Calculated properties

Q: What does r²SCAN give for the Br-decorated Si dangling-bond defect (two Si-Si back bonds, one Si-O back bond) close to the Si(001)-HfO<sub>2</sub> interface (0.5 Å into the Si from interface 1, the upper (001) face of Si against HfO2) (remark: one site in one model; the site was built around H, so may be tight; a lower structure may be missing; the passivant also bonds to other atoms; not checked against measurements)?
A: The E<sub>bind</sub> of Br (isolated-atom reference, positive = stable against loss of the atom), same charge 0 with and without the atom is 3.11 eV, the binding energy relative to an isolated Br atom with the Fermi level at the Si valence band maximum (positive = bound) is 3.11 eV, the energy gained on binding a free bromine atom when the Fermi level lies at silicon mid-gap is 3.11 eV and the energy required to remove Br as a free atom with E<sub>F</sub> at the bottom of the Si conduction band is 3.11 eV.